First-principles data

Calculations on HfCp2Me2 adsorbed on dried amorphous SiO2, with strained, exposed Si and 1.4 free OH per nm² (non-dissociative adsorption, θ = 0.69 nm⁻²) with RPBE-D3//r2SCAN+rVV10 (remark: the same calculation in r2SCAN+rVV10 missed its lab check; one small patch, and a learned potential made the glass; the surface is metastable, as it has a lower form; at best metastable, as a reacted form is lower in r2SCAN+rVV10) yield an adsorption energy (negative if bound) of -1.23 eV.
With HSE06-D3//r2SCAN+rVV10, we obtain for BH₃ adsorbed on H-terminated Si(111), with one H on each top Si atom (non-dissociative adsorption, θ = 0.87 nm⁻²) (remark: not checked against measurements; counts from the monomer, though the vapour can be largely dimers) an adsorption energy (negative if bound) of -0.89 eV.